Simulation summary

| compound | symmetry | case | method | result |
|---|---|---|---|---|
| NbIr | P4/mmm | Na substituting for Ir, 1 in 16 | SOGGA | DOS within ~0.4 eV of E_F 0.763 states/eV per atom |
| Y4MnRe5Ni2Si8 | I-42m | - | vdW-DF2 | DOS within ~0.4 eV of E_F 0.652 states/eV per atom; spin polarization ratio near the Fermi energy -2.76 %; largest local spin magnetic moment μ_spin 2.260 μB |
| Mn4Fe7RhSi4 | P-43m | - | GGA-PBEsol | DOS within ~0.4 eV of E_F 0.806 states/eV per atom; spin polarization ratio near the Fermi energy 83.11 %; largest local spin magnetic moment μ_spin 2.485 μB |
| RuSn2 | I4/mcm | Pt substituting for Sn, 1 in 16 | OFR2 | DOS within ~0.4 eV of E_F 0.652 states/eV per atom |